DFT results

Crystal & Case & Theory & Remark & Result \\
\hline
hydroxylated m-HfO2(-111) with 2.3 terminal and 2.3 bridging OH groups per nm² & band of the bend of CH bonded to two C and Ru (the 4th highest in wavenumber of 4 such; 6 modes per cell) at the reacting site after the step O-H* + Ru(EtCp)(dmpd) → O-Ru(EtCp)* + Hdmpd (dmpd = 2,4-dimethylpentadienyl), 1.3 nm² supercell & r2SCAN+rVV10 & the product may have lower forms & fraction of the band's vibrational character from the assigned motion 76 % \\
gas-phase reaction [Ag(iPr-amd)]2 → 2 Ag(iPr-amd) & iPr-amd: N,N'-diisopropylacetamidinato & a collision-limit estimate on PBE0-D3(BJ) & not checked against measurements & upper bound on log10(k∞/s⁻¹) at 200 °C -12.5; upper bound on log10(k∞/s⁻¹) at 300 °C -6.6; upper bound on log10(k∞/s⁻¹) at 400 °C -2.5 \\
one Cl atom on isolated single-layer h-BN with a tetravacancy (N + 3 nearest neighbours) whose 6 rim atoms are O-substituted & at the penetration transition state & r2SCAN+rVV10 & - & membrane deformation energy 0.30 eV; total spin magnetic moment 1 μ_B \\
Ba,Nb co-doped antipolar orthorhombic Pbca ZrO2 with 3.12% Ba and 6.25% Nb on the cation sites & stress-free, Zr29Nb2BaO64 SQS supercell, one configuration & LDA & not checked against measurements & pseudocubic lattice parameter, shortest axis 4.999 Å; intermediate pseudo-cubic cell parameter 5.046 Å; pseudocubic long-axis length 5.223 Å \\
reaction Ni(CH2CHCH2)(Cp)* → Ni(Cp)* + CH2CHCH2* on Al/Ni-terminated NiAl(110) precovered with 22.4 Ni per nm² & 0.94 nm² surface supercell & harmonic transition-state theory on optB88-vdW//rev-vdW-DF2 & the same calculation in rev-vdW-DF2 missed its lab check on clean surfaces' barriers; the surface itself rearranges; the layer rearranges into a higher form than its reference, and a lower one may exist; only an estimate, as no saddle converged; may be too fast, as any rise to the separated fragments isn't counted & reactive sticking coefficient at 300 °C (log10) 0.0 \\
amorphous Ga-Zn oxide (Ga:Zn = 1:5) & O atom (bonded to 1 Ga and 3 Zn; 3.86 Å from the defect) at interstitial H (charge -1; as a hydroxyl; nearest metals Zn at 2.3 Å, Zn at 2.3 Å, Zn at 2.4 Å, Zn at 2.4 Å and Zn at 2.5 Å) & LAK on r2SCAN geometries & such values missed their lab check; a learned potential made the glass; it may ionize in a larger cell; metals trap two of the electrons, and in HSE06 such forms are almost never as stable as charge +1; includes a lasting rearrangement of the glass & NQCC C_Q for ¹⁷O -2.74 MHz \\
SiO2/GaN system (polar GaN orientations) & O atom (bonded to 2 Si at 1.63 Å with an angle of 139°; 2.1 Å from the defect's centre; 4.7 Å into the amorphous SiO2 from the interface at the N face (000-1) of GaN) at an O vacancy (charge 0; 4.1 Å into the amorphous SiO2 from the interface at the N face (000-1) of GaN) in a stack & r2SCAN ΔSCF on HSE06 geometries & atoms' shifts narrowly missed their lab check; one small model of the interface & O 1s chemical shift relative to the same atom in the absence of the defect -0.16 eV \\
intermediate species in the vapor-phase ligand exchange of MoH(O)2Cl with BH3 producing MoH2(O)2 and BH2Cl & singlet, whose only reacting bonds are the old Mo-Cl and the new Mo-H, off the path & ωB97X-D3(BJ) & - & Mo–Cl distance (bond broken in the reaction) 2.28 Å; Mo-Cl Mayer bond order (bond broken by the reaction) 1.01; B–H distance (bond broken in the reaction) 3.13 Å; B-H Mayer bond order (bond broken by the reaction) 0.00; Mo–H separation for the bond created by the reaction 1.66 Å; Mo-H Mayer bond order (bond formed by the reaction) 0.90 \\
amorphous In-Ga-Zn-O (In:Ga:Zn = 5:1:6) & O atom (bonded to 1 In, 1 Ga and 1 Zn; 2.81 Å from the defect) at an O vacancy holding two H (charge 0; as two H on metals; the missing O was bonded to 4 Zn; nearest metals Zn at 1.9 Å, Zn at 1.9 Å, Zn at 1.9 Å, Zn at 2.2 Å and Ga at 3.5 Å) & LAK on r2SCAN geometries & such values missed their lab check; a learned potential made the glass & NQCC C_Q for ¹⁷O 4.66 MHz \\
(0001) face of beta-Si3N4 carrying 6.0 NH2 sites and 6.0 NH sites per nm² & band of the bend of CH bonded to two C and Ru (the 5th highest in wavenumber of 7 such; one mode per cell) at the reacting site after the step Ru(chd)(CO)3 → Ru(chd)(CO)2* + CO (chd = 1,3-cyclohexadiene), 1.5 nm² supercell & r2SCAN+rVV10 & the product may have lower forms & fraction of the band's vibrational character from the assigned motion 69 % \\
m-zirconium oxide & Y_Zr–Nb_Zr, charge +1, spin 1/2, about C1 symmetry, nucleus: Y with 7 O at 2.18 to 2.36 Å, part of the defect, 2.36 Å from the atom with the most spin & PBEsol on HSE06 geometries & - & Voronoi spin population of the atom -0.004 electrons \\
a-InGaZnO (In:Ga:Zn = 1:4:1) with one O atom replaced by Cl & E_F at the CBM, chemical potentials referenced to ½Cl2 and ½O2 & HSE06 (relaxed in HSE06) & a learned potential made the glass; not checked against measurements & std. dev. of formation energy over sites, q = +1 0.50 eV \\
amorphous In-Ga-Zn-O (In:Ga:Zn = 1:3:6) & Zn atom (neighbours O at 1.83, 1.89 and 1.99 Å; nearest metal Zn at 2.82 Å; 2.47 Å from the defect) at an O vacancy (charge +2; the missing O was bonded to 1 Ga and 3 Zn; nearest metals Zn at 2.0 Å, Zn at 2.5 Å, Zn at 2.8 Å, Zn at 2.8 Å and Ga at 3.0 Å) & LAK on r2SCAN geometries & such values missed their lab check; a learned potential made the glass; includes a lasting rearrangement of the glass & ⁶⁷Zn C_Q 49.5 MHz; quadrupole asymmetry parameter η 0.66 \\
otherwise clean (110)-oriented AlSb surface & reaction PH3(g) + CH3* → PH2* + CH4(g) (exchange with a surface group; the molecule's H atom bonds to the surface group's C atom, and the rest of the molecule stays on the surface) at a surface Al atom, neighbouring Sb capped by H, 1.61 nm² simulation cell & rev-vdW-DF2//r2SCAN+rVV10 & not checked against measurements & E_ads of the unreacted molecule (negative = bound) -0.92 eV; ΔE_rxn from the separated reactants to the separated products -0.38 eV; reaction energy ΔE, separated reactants → adsorbed products (before desorption) -0.56 eV; product desorption energy 0.18 eV \\
α-Al2O3(0001) slab with a fluorinated surface holding 10.2 F per nm² & reaction Al* + F* + SiI4(g) → AlI* + SiFI3(g) at a top Al atom (originally bonded to 3 F and 3 O), after surface restructuring, in a cell of 1.37 nm² & r2SCAN+rVV10 & not checked against measurements; the surface has many rebuilt forms, and lower ones may exist & reaction energy for uptake of the ligand -0.56 eV \\
interstitial O atom near the interface of Al2O3 with Al0.25Ga0.75N(0001) & 0.9 Å into the amorphous Al2O3 from interface 1, the Ga face, (0001), of Al0.25Ga0.75N against Al2O3, bonded to 3 Al at charge +1, bonded to 3 Al at charge -2 & HSE06 & one site in one model; the defect moves or rebonds away from this site; its depth differs with its charge & net spin magnetic moment in charge state +1 1 μ_B; shortest interatomic distance from the O atom to a bonded neighbour, Al, charge state +1 1.764 Å; IAO charge of the O atom, charge state +1 -0.87 e; largest atomic Hirshfeld spin population, on N, charge state +1 0.68 μ_B \\